Computed values

With ωB97M-V with measured sublimation enthalpies and rev-vdW-DF2's formation energy of the solid, we obtain for the reaction 7/2 [Al(N(CH3)2)3]2(g) + [NiCl2]2(g) → Ni2Al3(s) + 4 Al(N(CH3)2)2Cl(g) + 13 CH3NCH2(g) + 13/2 H2(g) (remark: this method missed its lab check) a reaction enthalpy at 298 K of 16.90 eV.

With ωB97M-V with measured sublimation enthalpies, we obtain for the reaction Pt(CH3)2(cod)(g) + 10 H2O(g) → Pt(s) + 10 CO(g) + 19 H2(g) (cod: 1,5-cyclooctadiene) (remark: this method missed its lab check) a reaction enthalpy at 298 K of 12.41 eV.

With ωB97M-V with measured sublimation enthalpies, we obtain for the reaction Ni(EtCp)2(g) + 5 CH3CH2OH(g) → Ni(s) + 5 CH3CHO(g) + 7 C2H4(g) (remark: this method missed its lab check) a reaction enthalpy at 298 K of 5.19 eV.

With ωB97M(2) with measured sublimation enthalpies, we obtain for the reaction Rh(CH2CHCHCH2)Cp(g) + 15/2 H2(g) → Rh(s) + CH2CHCHCH2(g) + 5 CH4(g) (remark: the same calculation in ωB97M-V missed its lab check) a reaction enthalpy at 298 K of -5.26 eV.

With ωB97M-V with measured sublimation enthalpies and rev-vdW-DF2's formation energy of the solid, we obtain for the net deposition reaction TiBr4 (g) + 8 SiH2I2 (g) -> TiSi2 (s) + 4 SiI4 (g) + 2 SiBr2 (g) + 8 H2 (g) (remark: this method missed its lab check) a reaction enthalpy at 298 K of 1.68 eV.

With CCSD(T) with measured sublimation enthalpies, we obtain for the tungsten film growth reaction W(CH3)6(g) + 6 H2O(g) → W(s) + 6 CO(g) + 15 H2(g) a reaction enthalpy at 298 K of 5.46 eV.

With ωB97M(2) with measured sublimation enthalpies and rev-vdW-DF2's formation energy of the solid, we obtain for the reaction Ru(EtCp)2(g) + AlH3(N(CH3)3)(g) → RuAl(s) + 23/18 EtCpH(g) + 1/18 N(CH3)3(g) + 17/18 CH3NCH2(g) + 3 C2H4(g) (EtCpH: 1-ethylcyclopentadiene) (remark: the same calculation in ωB97M-V missed its lab check) a reaction enthalpy at 298 K of 2.10 eV.

Calculations on the reaction Ti(CH3)2Cp2(g) + 1/3 Si3H8(g) → TiSi(s) + 16/7 CpH(g) + 4/3 H2(g) + 4/7 CH4(g) with CCSD(T) with measured sublimation enthalpies and rev-vdW-DF2's formation energy of the solid yield a reaction enthalpy at 298 K of 0.41 eV.

With ωB97M-V with measured sublimation enthalpies, we obtain for the reaction Mo(N(CH3)2)4(g) + 17/6 AlH3(N(CH3)3)(g) → Mo(s) + 17/6 AlH2(N(CH3)2)(g) + 17/6 N(CH3)3(g) + HN(CH3)2(g) + 3/4 H2(g) + 1/12 N2(g) + 1/3 CH4(g) (remark: this method missed its lab check) a reaction enthalpy at 298 K of -1.24 eV.

Calculations on the reaction NiCl2(g) + 3 SiH2I2(g) → NiSi(s) + 1/2 SiCl4(g) + 3/2 SiI4(g) + 3 H2(g) with CCSD(T) with measured sublimation enthalpies and rev-vdW-DF2's formation energy of the solid yield a reaction enthalpy at 298 K of -4.01 eV.

Calculations on the reaction ScI3(g) + 5/6 Si3H8(g) → ScSi(s) + 3/2 SiI2(g) + 10/3 H2(g) with CCSD(T) with measured sublimation enthalpies and rev-vdW-DF2's formation energy of the solid yield a reaction enthalpy at 298 K of 2.02 eV.

With ωB97M-V with measured sublimation enthalpies and rev-vdW-DF2's formation energy of the solid, we obtain for the formation of solid Ti5Si3 via 5 Ti(CH3CH(CH3)O)4(g) + 6 Si2Cl6(g) → Ti5Si3(s) + 9 SiCl4(g) + 20 CH3C(CH3)O(g) + 10 H2(g) (remark: this method missed its lab check) a reaction enthalpy at 298 K of 22.59 eV.